First-principles data

formula  symmetry  case  functional  remark  result
BiPd2Te3  P-3m1  Mo atom occupying a Bi lattice site, substitution level 1/6  HSE06  -  DOS within ~0.4 eV of E_F 0.403 states/eV per atom
C2SSbZr4  P-6m2  Sc atom occupying a Zr lattice site (site 1 of 2), substitution level 1/16  r²SCAN  -  DOS within ~0.4 eV of E_F 0.376 states/eV per atom
TaCo6Al  P-6m2  neutral Ta-on-Co antisite (site 1 of 2), 24-atom cell  GGA-PBEsol  -  DOS within ~0.4 eV of E_F 1.244 states/eV per atom; net spin magnetisation per cell 0.001 μB; maximum local spin moment 0.000 μB
ordered WGe0.2Si1.8  I4mm  Nb atom occupying a W lattice site (site 1 of 5), x_Nb = 5%  GGA-PBEsol  -  DOS within ~0.4 eV of E_F 0.166 states/eV per atom
Ni4AuGa3  P4/mmm  neutral Au-on-Ni antisite, 32-atom cell  HSE06  -  DOS within ~0.4 eV of E_F 0.348 states/eV per atom
CCr2N4Ti3  R3m  Sn atom occupying a Ti lattice site (site 3 of 3), substitution level 1/12  GGA-PBEsol  doubtful: the cells may differ in a second way, such as a distortion that only some of them made, so their differences needn't come from the stated change  DOS within ~0.4 eV of E_F 0.480 states/eV per atom; spin polarisation near the Fermi level 12.84 %; net spin magnetisation per cell 9.976 μB; maximum local spin moment 1.919 μB
Pd3V  Pm-3m  -  r²SCAN-L  not the ground state  DOS within ~0.4 eV of E_F 0.954 states/eV per atom; spin polarisation near the Fermi level 68.75 %; maximum local spin moment 1.435 μB
Ga4Pd3Pt  R3  neutral Pd-site vacancy, 32-atom supercell  HSE06  -  DOS within ~0.4 eV of E_F 0.231 states/eV per atom